Calculated properties

hybrid DFT (HSE06) run on Ba2MgF6 (space group P-3m1), neutral O interstitial (O_i), 27-atom cell finished: calculated largest energy gap near the Fermi level = 6.566 eV, calculated E_gap (HOMO-LUMO) = 6.566 eV
TPSSh run on ordered Cd0.5Zn0.5S (space group Pm) finished: calculated largest energy gap near the Fermi level = 2.264 eV, calculated E_gap (HOMO-LUMO) = 2.264 eV